Simulation summary

crystal; symmetry; functional; S-wave velocity of the polycrystalline material [km s⁻¹]; θD^el [K]
B5N4As; I-4; PBEsol; 7.982; 1350
Ba4Si2Se3S5; P1, No. 1; PBEsol; 1.870; 206.6
ZnScGaSe2STe; P1; PBEsol; 1.504; 169.0
ReOs; Pmma; PET-OMAD-S (machine-learned potential); 2.927; 400.9
silver copper vanadium oxide AgCuV2O4; P-6m2, No. 187; PBEsol; 2.639; 394.7
Ba2La2AgAuSe2Te4; Amm2, No. 38; PBEsol; 1.871; 198.2
gallium aluminum bismuth antimonide Ga2Al2Bi3Sb; C2, No. 5; PET-MAD-S 1.6 (machine-learned potential); 2.000; 209.8
CsTlCuAgBr3Cl; P1, No. 1; PET-MAD-S 1.6 (machine-learned potential); 0.944; 96.67
intermetallic Nb2TaMo; Pmmm, No. 47; PBEsol; 2.065; 271.1
ZnCdGeSiAs4; I-4, No. 82; MACE-MPA-0 (machine-learned potential); 2.013; 232.2
BaAl2Te2Se2; Pnc2, No. 30; PBEsol; 1.812; 191.0
Al4GaP3Se3; Pmm2, No. 25; MACE-MPA-0 (machine-learned potential); 3.057; 356.4